[r2SCAN+rVV10] clean m-HfO₂(001), surface Hf atom (bonded to 6 O, and to O of the adsorbate; 1.0 Å below the adsorbate-free surface's top heavy atom) beside reacted Si(OEt)4 (split into C6H15O3Si (on Hf and O) and C2H5O (on Hf)), at a coverage of 0.95/nm² (remark: the surface is metastable, as it has a lower form; other products may be lower): shortest bond length Hf-O = 1.98 Å, longest bond length Hf-O = 2.65 Å, bond length Hf-O (to the adsorbate) = 2.35 Å